First-principles data

* La₆CoHg₂₂ in Fm3̄m: PBE cell parameter a 14.62 Å
* Sn3SeO6 in P-1: rev-vdW-DF2 cell parameter a 5.616 Å, lattice parameter b 7.234 Å, c 8.266 Å, mass per unit volume 5.368 g/cm^3, mean nearest-neighbour (NN) spacing 1.938 Å, shortest Sn–neighbor distance in the first coordination shell 2.166 Å
* AgCu₂Sn in F4̄3m: PBEsol cell parameter a 6.275 Å, mass per unit volume 9.507 g/cm^3, mean nearest-neighbour (NN) spacing 2.717 Å
* BiSbSeTe₂, two-dimensional crystal: r²SCAN cell parameter a 4.261 Å, lattice parameter b 7.399 Å, mean nearest-neighbour (NN) spacing 3.004 Å, thickness t measured between outermost atomic centres 7.183 Å, shortest Sb–neighbor distance in the first coordination shell 2.961 Å, longest Sb–X distance (X = first-shell neighbor) 3.087 Å
* ScVSe₂Te₂ in P6̄m2, +1% equibiaxial strain in (0001): PBE+D3(BJ) cell parameter a 3.459 Å, c 13.56 Å, mass per unit volume 6.013 g/cm^3, mean nearest-neighbour (NN) spacing 2.713 Å, shortest Sc–neighbor distance in the first coordination shell 2.898 Å, longest Sc–X distance (X = first-shell neighbor) 2.898 Å
* Hg₃SeTe₂ in P3m1: PBEsol cell parameter a 4.522 Å, c 11.06 Å, mass per unit volume 7.938 g/cm^3, mean nearest-neighbour (NN) spacing 2.739 Å, shortest Te–neighbor distance in the first coordination shell 2.794 Å, longest Te–X distance (X = first-shell neighbor) 2.822 Å
* Gd₄NiGa in F4̄3m: PBE+U cell parameter a 13.51 Å
* MgZn₂O₃ in R3, pressure: 5 GPa: PBEsol cell parameter a 5.575 Å, c 15.33 Å, mass per unit volume 4.904 g/cm^3, mean nearest-neighbour (NN) spacing 1.948 Å
* silica in C2/c: PBE cell parameter a 8.961 Å, lattice parameter b 5.019 Å, c 8.948 Å, mass per unit volume 2.135 g/cm^3, mean nearest-neighbour (NN) spacing 1.620 Å, cell angle beta (conventional cell) 111.7 deg [expt.: SiO2 (amorphous, fused quartz glass): density 2.2 g/cm³ (293 K)]
* Hf2TiVN4 in P2/m: PBE cell parameter a 5.307 Å, lattice parameter b 3.128 Å, c 5.411 Å, mass per unit volume 10.07 g/cm^3, mean nearest-neighbour (NN) spacing 2.181 Å, cell angle beta (conventional cell) 110.0 deg
* Cr₃GeC in Cmcm: PBE cell parameter a 2.860 Å, lattice parameter b 10.37 Å, c 7.700 Å
* K₂ReF₄Cl₂ in P4/mmm, pressure: 3 GPa: PBE cell parameter a 4.201 Å, c 9.743 Å, mass per unit volume 3.972 g/cm^3, mean nearest-neighbour (NN) spacing 2.440 Å, shortest Cl–neighbor distance in the first coordination shell 2.971 Å, longest Cl–X distance (X = first-shell neighbor) 2.982 Å